When the etch step (*Ge)2(*GeH)Ge(OH) + HCl(g) → (*Ge)(*GeH)GeCl(OH) + *GeH (HCl breaking the Ge-Ge back bond) on (OH + H)/Ge(100)-(2×1) (one pair on each dimer, every OH on the same side of the row) (at the Ge (initially O 1.80 Å, Ge 2.44/2.45/2.52 Å) where the 2.45 Å bond breaks, 1.28 nm² cell area) is calculated with HSE06-D3(BJ)//r²SCAN+rVV10 with a ωB97M-V cluster correction (remark: r2SCAN+rVV10 missed its lab check on barriers; a higher saddle may lie on the way; a lower path may exist; a proton is already shared or passed in the adsorbed state; the saddle covers only a later part of the step), the activation energy from the adsorbed state is 2.36 eV. We ran harmonic transition-state theory on rev-vdW-DF2 on the reaction Ir(C2H4)2(Cp)* → Ir(cyclo[CCHCHCHCH])(C2H4)2* + H* on Ir(111) precovered with 1.9 (Cp) per nm² (1.61 nm² surface supercell) (remark: this method missed its lab check on clean surfaces' barriers; the layer has a lower arrangement that the search missed; the barrier may be too high, as the path starts above the reactants' lowest state; any barrier to entering the layer is left out; may be too fast, as any rise to the separated fragments isn't counted) and found that its log10 of the reactive sticking probability at 300 °C, assuming no blocking by the layer is -0.1. When the etch step (*O)SiF3 + HCOOH(g) → *OH + SiF3(OCHO)(g) (HCOOH breaking the last Si-O back bond; once the site has reacted with 2 HF) on α-cristobalite SiO2(101) with 4.9 single silanols per nm² (1.63 nm² cell) is calculated with rev-vdW-DF2//r²SCAN+rVV10 (remark: r2SCAN+rVV10 missed its lab check on barriers; a higher saddle may lie on the way; the saddle covers only a later part of the step; the saddle may be that of another motion), the activation energy from the adsorbed state is 1.07 eV, the transition state energy E_TS referenced to the free reactants is 0.37 eV and the max(E_later − E_earlier) over all pairs of states on the reaction pathway, desorption included is 1.20 eV. We ran DFT (r2SCAN) on the N–vacancy complex (Nᵢ–V_Ru) in ruthenium metal in #194 (remark: not checked against measurements) and found that its ΔE_f relative to the most stable N site is 1.52 eV. When the Hf–vacancy complex (Hf_Al–V_O) in corundum (aluminum oxide) (charge -2, spin 1/2, about C1 symmetry, nucleus: Al with 5 O at 1.85 to 2.13 Å, 2.59 Å from the atom with the most spin) is calculated with r²SCAN on HSE06 geometries, the ²⁷Al C_Q is -16.4 MHz and the net spin within the atom's Voronoi cell is 0.061 electrons. We ran rev-vdW-DF2 on the reaction Al(CH3)3* → Al(CH3)2* + CH3* on Al-terminated γ-TiAl(110) precovered with 8.8 Cl per nm² (1.37 nm² surface supercell) (remark: this method missed its lab check on clean surfaces' barriers; the surface itself rearranges; the layer rearranges into a lower form than its reference; the layer has a lower arrangement that the search missed; counts from the reactant's rearranged layer; the search may have missed a lower arrangement of the layer; may include a further rebuilding of the surface; the layer is metastable) and found that its transition-state energy relative to the separately adsorbed products is 1.05 eV. When the C–Sn complex (C_O–Sn_Hf) in monoclinic hafnia (O site surrounded by 3 Hf atoms averaging 2.08 Å away, m_tot(q = +1) = 1 μB, m_tot(q = 0) = 2 μB) is calculated with DFT (r2SCAN) (remark: one charge is never the lowest (negative U); the spin is unsure; one vibration describes it poorly; such values missed their lab check), the Huang–Rhys factor in charge state +1, starting from the geometry of charge state 0 is 26, the effective vibrational energy ħΩ of the charge +1 state along the +1/0 configuration coordinate is 82 meV and the effective vibrational energy ħΩ of the charge 0 state along the +1/0 configuration coordinate is 35 meV. We ran rev-vdW-DF2//r²SCAN+rVV10 on the reaction Si-H* + Zr(NEtMe)4 → Si-NEtMe* + ZrH(NEtMe)3 (ligand's swap with surface hydrogen) on Si(100)-(2×1), with one H on each dimer atom (1.18 nm² cell) (remark: not checked against measurements; the saddle covers only part of the step) and found that its overall barrier E_b (biggest climb from any state to a downstream state, up to and including desorption) is 1.26 eV. We ran DD-r²SCAN on the Hf–P complex (Hf_Ge–P_Ge) in α-quartz germania (lowest-energy configuration for each charge state) (remark: not checked against measurements) and found that its lowest principal value of the defect elastic dipole, q = +1, Fermi energy at the valence-band maximum (expansion positive) is -2.0 eV, its middle eigenvalue of the elastic dipole tensor, charge state +1, E_F at the valence band maximum (positive for lattice expansion) is 2.1 eV and its elastic dipole tensor, max. principal value (q = +1, E_F at VBM, > 0 for expansion) is 6.2 eV. We ran LAK ΔSCF on r²SCAN geometries on a Ga atom (neighbours O at 1.84, 1.89, 1.94, 2.00 and 2.05 Å; nearest metal Ga at 3.04 Å; 2.52 Å from the defect) at interstitial H (charge +1; as a hydroxyl; nearest metals Ga at 2.4 Å, Ga at 2.5 Å, Ga at 3.0 Å, Ga at 3.1 Å and Ga at 3.2 Å) in amorphous Ga2O3 (remark: not checked against measurements; a learned potential made the glass; without the cell's charged background, about 0.2 eV higher per unit of positive charge) and found that its Ga 2p XPS binding energy shift vs. the mean over Ga atoms in the defect-free film is 0.41 eV. When an O atom (bonded to 1 In, 1 Ga and 1 Zn; 3.34 Å from the defect) at an O vacancy with one H 2.5 Å away (charge -1; as H on metal; the missing O was bonded to 4 In; the metals nearest to the vacant site are In at 1.9 Å, In at 2.0 Å, In at 2.5 Å, In at 2.7 Å and Ga at 3.6 Å) in low-density non-crystalline InGaZnO₄ (mass density 5.53 g/cm³) is calculated with DFT (r2SCAN) (remark: not checked against measurements; a learned potential made the glass; metals trap two of the electrons, and in HSE06 such forms are almost never as stable as charge +1; includes a lasting rearrangement of the glass; without the cell's charged background, about 0.2 eV higher per unit of positive charge; with the core hole its sign may differ), the initial-state O 1s core-level shift (CLS) from the mean O binding energy in the defect-free film is -0.56 eV and the initial-state contribution to the O 1s binding energy shift, referenced to the same atom with no defect present is -0.27 eV. We ran RPBE//rev-vdW-DF2 on the reaction Rh(C2H4)2(acac)* → Rh(C2H4)2* + acac* on Rh(111) precovered with 6.4 CH3 per nm² (1.57 nm² cell, acac: acetylacetonate) (remark: the barrier may be too high, as the path starts above the reactants' lowest state; the saddle is mainly another motion than the bond's breaking; it binds differently on the clean surface) and found that its transition-state destabilization relative to the clean surface, both energies referenced to the gas (positive = less stable) is 3.44 eV.